DFT results

According to DFT (PBEsol), a P(Si) center (site 4 of 9) in ordered Ge0.1Si0.9 (R3m, #160) (1 of 36 replaced) has a calculated E_gap (HOMO-LUMO) of 0.000 eV.
According to PBE+D3(BJ), a N(S) center in ordered W0.5Mo0.5S0.5Se1.5 (P3m1, #156) (1 of 4 replaced) has a calculated E_gap (HOMO-LUMO) of 0.000 eV.
At the HSE06@PBE level, C substituting for N (4-fold site) in Zr3N2O3 (Cmc21) (12.5% C) (remark: doubtful) shows a calculated E_gap (HOMO-LUMO) of 1.406 eV.
According to DFT (LDA), a Zn(Mn) center in MnCr2S4 (manganese thiochromite) (I41/amd, #141) (1 of 4 replaced) (remark: doubtful: the moment doesn't fit the electron count, so bands are partly filled on this k-mesh) has a calculated E_gap (HOMO-LUMO) of 0.000 eV.
According to DFT (LDA), ordered BiTe0.5Se0.5 (P3m1, #156) has a calculated E_gap (HOMO-LUMO) of 0.122 eV.
At the HSEsol level, a Sn(Sb) center (next to 1 Al and 3 In) in ordered In0.4Al0.6Sb0.4As0.6 (Cm, #8) (1 of 6 replaced) shows a calculated E_gap (HOMO-LUMO) of 0.000 eV.
At the DFT (PBEsol) level, Bi substituting for Sb in Sn2SbCl (R-3m) (1 in 7) shows a calculated E_gap (HOMO-LUMO) of 0.000 eV.
According to r²SCANh, a La(Sr) center in cubic strontium titanate (Pm-3m, #221) (with 25% lanthanum) has a calculated E_gap (HOMO-LUMO) of 0.000 eV.
At the DFT (LDA) level, an Au(Pd) center (site 3 of 3) in vysotskite (palladium sulfide) (with 12.5% gold) shows a calculated E_gap (HOMO-LUMO) of 0.000 eV.
At the DFT (PBEsol) level, a neutral Si(i) center in ordered Ge0.625Si0.375 (R3m, #160) (32-atom host supercell) shows a calculated E_gap (HOMO-LUMO) of 0.000 eV.
At the r²SCAN+D3(BJ) level, As substituting for Se (3-fold site) in Sb4Se3Te3 (P-1) (1 in 9) shows a calculated E_gap (HOMO-LUMO) of 0.000 eV.
At the r²SCAN+rVV10 level, a neutral Si vacancy in In2Si2O7 (C2/m) (33-atom cell) shows a calculated E_gap (HOMO-LUMO) of 1.167 eV.
At the DFT (r2SCAN) level, a neutral H(i) center in ordered Ge0.5Si0.5C (P3m1, #156) (36-atom host supercell) (remark: doubtful) shows a calculated E_gap (HOMO-LUMO) of 0.581 eV.
According to DFT (LDA), a neutral Sb vacancy (site 3 of 4) in Ga3AlSb4 (R3m) (32-atom cell) has a calculated E_gap (HOMO-LUMO) of 0.000 eV.
According to r²SCANh, a Bi(Te) center in MoSeTe (P-6m2, #187) (1 of 8 replaced) (remark: doubtful) has a calculated E_gap (HOMO-LUMO) of 0.000 eV.
According to PBE+D3(BJ), a Sb(W) center (site 2 of 4) in ordered WS1.25Se0.75 (Cm, #8) (with 12.5% antimony) (remark: doubtful: the moment doesn't fit the electron count, so bands are partly filled on this k-mesh) has a calculated E_gap (HOMO-LUMO) of 0.000 eV.
At the DFT (r2SCAN) level, a neutral Va(Ru) center in TiSi2-type Al2Ru (24-atom host supercell) shows a calculated E_gap (HOMO-LUMO) of 0.000 eV.
At the PBEsol0 level, an O(F) center in H4PF (P63mc, #186) (1 of 6 replaced) shows a calculated E_gap (HOMO-LUMO) of 3.796 eV, a total magnetization of the cell of 1 μ_B and a largest single-site spin moment (m_max) of 0.404 μ_B.
At the AM05 level, a neutral O interstitial in wurtzite CdO (P63mc) (under -1% of biaxial strain in the (0001) plane, 36-atom cell) shows a calculated E_gap (HOMO-LUMO) of 0.000 eV.
At the DFT (PBEsol) level, CdHg5S5Se (P3m1) shows a calculated E_gap (HOMO-LUMO) of 0.000 eV.
According to DFT (PBEsol), N substituting for O in Ba2MnMoO6 (Fm-3m) (4.17% N) (remark: doubtful: the moment doesn't fit the electron count, so bands are partly filled on this k-mesh) has a calculated E_gap (HOMO-LUMO) of 0.000 eV.
According to rev-vdW-DF2, a neutral Mo(Se) center (next to 3 Mo) in Mo2WS4Se2 (P3m1, #156) (36-atom host supercell) has a calculated E_gap (HOMO-LUMO) of 0.000 eV.
According to PBE+D3, Ge substituting for Ga in Al2GaNP2 (P3m1) (1 in 4) has a calculated E_gap (HOMO-LUMO) of 0.000 eV.
At the DFT (PBE) level, a Sn(Ga) center in ordered In0.75Ga0.25P0.5As0.5 (P-4m2, #115) (1 of 4 replaced) shows a calculated E_gap (HOMO-LUMO) of 0.000 eV.